We ran HSE06 on r2SCAN+rVV10 geometries on a bilayer of GaSe-type In2SeTe (Se-In-In-Te from the bottom) in AbbA BccB stacking (sites lettered from the bottom, anions in capitals) (remark: not checked against measurements) and found that its calculated band gap is 1.52 eV.
When Sr,Nb co-doped antipolar orthorhombic Pbca HfO$_2$ with 6.25% Sr and 12.5% Nb on the cation sites (stress-free, one quasi-random Hf26Nb4Sr2O64 cell) is calculated with HSE06 on r2SCAN+rVV10 geometries (remark: not checked against measurements), the calculated band gap (counting any defect levels) is 3.87 eV.
We ran r²SCAN on Y,Gd-codoped t-HfO$_2$ (P42/nmc) with 6.25% Y and 6.25% Gd on the cation sublattice and 3.12% of O sites vacant for charge compensation (stress-free, one quasi-random Hf28Y2Gd2O62 cell) (remark: not checked against measurements; the tetragonal cell is distorted, and is tetragonal only on average; 4f levels left out) and found that its calculated band gap (counting any defect levels) is 4.85 eV.
When GaN (wurtzite), Cr content 8.33% of cation sites (stress-free, one quasi-random Ga44Cr4N48 cell) is calculated with r²SCAN (remark: the same calculation in HSE06 missed its lab check), the calculated band gap (counting any defect levels) is 0.59 eV.
We ran HSE06 on r2SCAN+rVV10 geometries on a (110) SrTiO$_3$/CaTiO$_3$ perovskite SL (2 and 2 cation planes in turn, stress-free, space group P-1) (remark: not checked against measurements) and found that its calculated band gap is 3.79 eV.
We ran DFT-LDA on antiferroelectric orthorhombic (Pbca) ZrO$_2$ doped with nitrogen at 3.12% of the anion sites and compensated by vacancies at 1.56% of the oxygen sites (clamped to the polar phase's (001) plane at +2% biaxial strain, in its own lowest orientation, Zr32O61N2 cell) (remark: not checked against measurements) and found that its calculated band gap (counting any defect levels) is 3.13 eV.
We ran HSE06 on r2SCAN+rVV10 geometries on the antipolar Pbca phase of HfO$_2$ with Ca substituted on 6.25% of the cation sites and 3.12% of the O sites vacant for charge compensation (clamped to the polar phase's (111) plane at 0% biaxial strain, in its own lowest orientation, one quasi-random Hf30Ca2O62 cell) (remark: not checked against measurements) and found that its calculated band gap (counting any defect levels) is 5.29 eV.
We ran r2SCAN+rVV10 on polar orthorhombic (Pca21) ZrO$_2$ with Ga on 6.25% of the cation sites and compensating vacancies on 1.56% of the O sites (clamped to the polar phase's (111) plane at -1% biaxial strain, in its own lowest orientation, one quasi-random Zr30Ga2O63 cell) (remark: not checked against measurements; the best-oriented polar phase is strongly distorted) and found that its calculated band gap (counting any defect levels) is 4.09 eV.
When B1 MgO with 1 of its Mg atoms replaced by Ge and 1 Mg site left vacant, in 16 formula units (lowest arrangement found, stress-free, space group I4/mmm) is calculated with r2SCAN+rVV10 (remark: not checked against measurements), the calculated band gap is 5.01 eV.
When the antipolar Pbca phase of Hf$_{0.5}$Zr$_{0.5}$O$_2$ with Be substituted on 3.12% of the cation sites and 1.56% of the O sites vacant for charge compensation (clamped to the polar phase's (001) plane at +2% biaxial strain, in its own lowest orientation, one quasi-random Zr16Hf15BeO63 cell) is calculated with r2SCAN+rVV10 (remark: not checked against measurements), the calculated band gap (counting any defect levels) is 4.38 eV.
When wurtzite GaN alloyed with Be and Sn at 4.17% and 4.17% of the cation sites, respectively (stress-free, one quasi-random Ga44Be2Sn2N48 cell, lowest unconstrained path found for polarization reversal in 48 formula units) is calculated with HSE06 on r2SCAN+rVV10 geometries, the calculated band gap (at the transition state) is 2.95 eV.
We ran HSE06 on r2SCAN+rVV10 geometries on polar orthorhombic (Pca21) HfO2 with Gd on 6.25% of the cation sites and compensating vacancies on 1.56% of the O sites ((111) film at -2% biaxial strain, one quasi-random Hf30Gd2O63 cell, uniform polarization reversal through the tetragonal structure) (remark: 4f levels left out) and found that its calculated band gap (at the transition state) is 5.31 eV.
We ran DD-PBE0 on r2SCAN+rVV10 geometries on SrZrO$_3$ (perovskite, 8 f.u. cell, 1 Mg in place of Zr, 2 La in place of Sr) (lowest arrangement found, stress-free, space group P1) (remark: not checked against measurements) and found that its calculated band gap is 5.71 eV.
When a bilayer of H-WSTe (Te-W-S from the bottom) on H-WSTe (S-W-Te from the bottom) in AbA BcB stacking (sites lettered from the bottom, anions in capitals) is calculated with rev-vdW-DF2 with spin-orbit coupling (remark: not checked against measurements), the calculated band gap is 0.98 eV.
When (Mg, Hf) co-doped layered hexagonal GaN with 8.33% Mg and 8.33% Hf on the cation sites, layers held flat (clamped to the wurtzite phase's (0001) plane at 0% biaxial strain, one quasi-random Ga40Mg4Hf4N48 cell) is calculated with r2SCAN+rVV10 (remark: the same calculation in HSE06 missed its lab check), the calculated band gap (counting any defect levels) is 2.05 eV.
When HfO$_2$ (polar orthorhombic, No. 29) doped with Ba and Ta on 3.12% and 6.25% of the cation sites respectively (stress-free, one quasi-random Hf29Ta2BaO64 cell, uniform polarization reversal with the polar and spacer layers swapping roles) is calculated with HSE06 on r2SCAN+rVV10 geometries, the calculated band gap (at the transition state) is 5.55 eV.